Calculated properties

We ran r2SCAN+rVV10 on W3MoTe2Se4S2 [P3m1] and found that its mean Bader atomic volume of tungsten is 14.8 Å^3, its mean Bader atomic volume of molybdenum is 13.2 Å^3, its mean Bader atomic volume of tellurium is 27.2 Å^3, its mean Bader atomic volume of selenium is 24.1 Å^3 and its mean Bader atomic volume of sulfur is 22.4 Å^3.

We ran r²SCAN on BaAgMgF$_6$ [No. 12] and found that its bulk modulus is 55 GPa.

We ran r2SCAN+rVV10 on Ta2NbTe2Se4 [P3m1] and found that its formation energy is -0.8 eV/atom.

We ran r²SCAN on Ni$_2$GaAl [No. 225] and found that its 400–700 nm absorption cross section per volume of a sphere in water in the small-particle limit is 20 μm²/μm³ and its 700–1350 nm absorption cross section per volume of a sphere in water in the small-particle limit is 10 μm²/μm³.